Simulation summary

Formula, Case, Method, Remark, Result
aqueous oxidation of the Si-Si bond of SiH(OH)-SiH2 in the ring SiH(OH)(SiH2)3 (a cluster model of amorphous silicon) by H2O2, "stepwise oxidation mechanism, 3 additional explicit waters, etchant concentration 1 mol/L", DLPNO-CCSD(T)/CBS//B3LYP-D4 plus ωB97M-V/SMD solvation, this method missed its lab check; the change with temperature is unreliable, "log10 k (Eyring, per bond, k in s⁻¹, 80 °C, 1 M etchant) -1.3"
"attack by H₂O₂, with retention of its O–O bond, that ruptures the Sc–O bond of a Sc(OH)F(H₂O)-OSc(OH)₂(H₂O) cluster representing Sc₂O₃ in aqueous medium", "pathway with the entering group first bound to the metal, at 1 M etchant with 3 more explicit waters", LC-ωPBE-D3(BJ)/SMD//B3LYP-D4, "this method missed its lab check; the change with temperature is unreliable; the metal has fewer neighbors than in many solids, so may react far more easily than its film; the metal may hold too few waters; ωB97M-V's barriers on metals are below measured ones; forms with a further bridge, which can be much lower, were left out", "log10 k (Eyring, per bond, k in s⁻¹, 80 °C, 1 M etchant) 6.5"
"Si-N bond breaking by acid hydrolysis (H₃O⁺ in water, Si3N4 cluster model Si(NH₂)₂(OH)-NHSiH₃)", "with 1 more explicit water and 1 M etchant, adduct-forming associative path", ωB97M-V/C-PCM//B3LYP-D4, "this method missed its lab check; the change with temperature is unreliable; probably overstates the barrier, as another protonated group would leave first; with so few waters the barrier may be far off; ωB97M-V's Si-N barriers are far below those from measured etch rates", "log10 k (Eyring, per bond, k in s⁻¹, 80 °C, 1 M etchant) -2.7; log10 k (Eyring, per bond, k in s⁻¹, 160 °C, 1 M etchant) -0.2"
aqueous-phase scission of the tin–oxygen bond in Sn(OH)-OSnOH (a molecular model for SnO) by H₃PO₄, "pathway with the entering group first bound to the metal, at 1 M etchant with 3 more explicit waters", ωB97M-V/C-PCM//B3LYP-D4, "this method missed its lab check; the change with temperature is unreliable; rough, as its top isn't a saddle; the metal has fewer neighbors than in many solids, so may react far more easily than its film; the metal may hold too few waters; ωB97M-V's barriers on metals are below measured ones; forms with a further bridge, which can be much lower, were left out", "log10 k (Eyring, per bond, k in s⁻¹, 80 °C, 1 M etchant) 8.2; log10 k (Eyring, per bond, k in s⁻¹, 160 °C, 1 M etchant) 8.8"
aqueous oxidation of the Si-Si bond of SiH(OSiH3)2-SiH3 (a cluster model of silicon's native oxide) by HO2⁻, "stepwise oxidation mechanism, 3 additional explicit waters, etchant concentration 1 mol/L", ωB97M-V/SMD//B3LYP-D4, this method missed its lab check; the change with temperature is unreliable, "log10 k (Eyring, per bond, k in s⁻¹, 80 °C, 1 M etchant) 7.8"
silicon–carbon bond rupture by HF together with a second HF in water for the Si(OH)₂F–CH₃ cluster representing a low-k organosilicate, "microsolvated by 3 additional H2O, c(preassociated etchant) = 1 mol/L, associative path", PBE0-D3(BJ)/SMD//B3LYP-D4, "this method missed its lab check; the change with temperature is unreliable; B3LYP-D4 and ωB97M-V disagree, so the saddle may be misplaced", log10 of the reaction rate per bond in 1/s from the Eyring equation at 80 °C with the preassociated etchant complex at 1 M -10.0
aqueous-phase scission of the germanium–silicon bond in Ge(SiH₃)(OH)₂-SiH₃ (a molecular model for SiGe) by HF, "direct reaction in 1 M etchant without forming an adduct, 2 extra explicit solvent waters", ωB97M-V/C-PCM//B3LYP-D4, this method missed its lab check; the change with temperature is unreliable; ωB97M-V's barriers for Ge and SiGe are far above those from measured etch rates, "log10 k (Eyring, per bond, k in s⁻¹, 80 °C, 1 M etchant) -13.9"
aqueous cleavage of the Si-O bond of Si(CH3)2-O in the ring Si(CH3)2O(SiH2O)2 (a cluster model of a low-k organosilicate) by HF with H3O⁺, "3 additional explicit water molecules, 1 M preassociated etchant, direct pathway without adduct formation", LC-ωPBE-D3(BJ)/SMD//B3LYP-D4, this method missed its lab check; the change with temperature is unreliable, log10 of the reaction rate per bond in 1/s from the Eyring equation at 80 °C with the preassociated etchant complex at 1 M -1.6
"aqueous cleavage of the Si-O bond of Si-OH at a corner of the cage Si4O6, whose other corners bear H (a cluster model of SiO2) by water", "3 additional explicit water molecules, pure water, associative mechanism", PBE0-D3(BJ)/SMD//B3LYP-D4, this method missed its lab check; the change with temperature is unreliable, log10 of the Eyring rate constant per bond (s⁻¹) in pure water at 80 °C 5.0; log10 of the Eyring rate constant per bond (s⁻¹) in pure water at 160 °C 4.8
Si–Si bond rupture in aqueous medium with F⁻ as the etching species (silicon represented by the cluster Si(SiH₃)F₂–SiH₃), "with 1 more explicit water and 1 M etchant, adduct-forming associative path", LC-ωPBE-D3(BJ)/SMD//B3LYP-D4, "this method missed its lab check; the change with temperature is unreliable; rough, as its top isn't a saddle; with so few waters the barrier may be far off", "log10 k (Eyring, per bond, k in s⁻¹, 80 °C, 1 M etchant) 0.6"
"Zn-O cleavage step in wet etching of In, Ga, Zn or Sn oxide (e.g. IGZO or ITO) with aqueous HCl (cluster model Zn(OH)(H₂O)₂-OZn(OH)(H₂O)₂)", "pathway with the new ligand coordinating to the metal first, 3 additional explicit waters, preformed etchant complex at 1 mol/L", ωB97M-V/C-PCM//B3LYP-D4, "this method missed its lab check; the change with temperature is unreliable; the metal has fewer neighbors than in many solids, so may react far more easily than its film; the metal may hold too few waters; ωB97M-V's barriers on metals are below measured ones; forms with a further bridge, which can be much lower, were left out", log10 of the reaction rate per bond in 1/s from the Eyring equation at 80 °C with the preassociated etchant complex at 1 M 6.4
the aqueous cleavage of the Cd-Te bond of Cd(OH)(H2O)2-TeH (a cluster model of CdTe) by HF, "3 further explicit waters, etchant at 1 mol/L, a path on which the metal first binds the new group", PBE0-D3(BJ)/SMD//B3LYP-D4, "this method missed its lab check; the change with temperature is unreliable; the metal has fewer neighbors than in many solids, so may react far more easily than its film; the metal may hold too few waters; ωB97M-V's barriers on metals are below measured ones", "log10 k (Eyring, per bond, k in s⁻¹, 80 °C, 1 M etchant) 1.7"
H₃O⁺-assisted hydrolysis of Ge(OH)₃–SiH₃ (a cluster mimicking SiGe) at the Ge–Si bond in water, "3 more waters included explicitly, 1 mol dm⁻³ etchant, proceeds dissociatively", ωB97M-V/C-PCM//B3LYP-D4, "this method missed its lab check; the change with temperature is unreliable; probably too high, as the hydronium must stay beside the bond; ωB97M-V's barriers for Ge and SiGe are far above those from measured etch rates", "log10 k (Eyring, per bond, k in s⁻¹, 80 °C, 1 M etchant) -22.8; log10 k (Eyring, per bond, k in s⁻¹, 160 °C, 1 M etchant) -18.0"
"Si-N bond breaking by acid hydrolysis (H₃O⁺ in water, Si3N4 cluster model SiF₃-N(SiH₃)₂)", "with 6 extra explicit water molecules and 1 M etchant, via an associative route", LC-ωPBE-D3(BJ)/SMD//B3LYP-D4, "this method missed its lab check; the change with temperature is unreliable; probably too high, as the hydronium must stay beside the bond; ωB97M-V's Si-N barriers are far below those from measured etch rates", "log10 k (Eyring, per bond, k in s⁻¹, 80 °C, 1 M etchant) 5.2; log10 k (Eyring, per bond, k in s⁻¹, 160 °C, 1 M etchant) 4.9"
"breaking of the Si-O bond in a cluster model of SiO₂, Si(OH)₂F-OSi(OH)₃, on reaction with F⁻ in the aqueous phase", "with 2 extra explicit water molecules and 1 M etchant, via an associative route", ωB97M-V/C-PCM//B3LYP-D4, this method missed its lab check; the change with temperature is unreliable, "log10 k (Eyring, per bond, k in s⁻¹, 80 °C, 1 M etchant) 3.8"
aqueous cleavage of the Si-O bond of Si(OH)3-OAs(OH)2 (a cluster model of arsenic-doped oxide) by HO2⁻ (keeping its O-O bond), "with 3 extra explicit water molecules and 1 M etchant, via an associative route", PBE0-D3(BJ)/SMD//B3LYP-D4, this method missed its lab check; the change with temperature is unreliable, "log10 k (Eyring, per bond, k in s⁻¹, 80 °C, 1 M etchant) 5.4"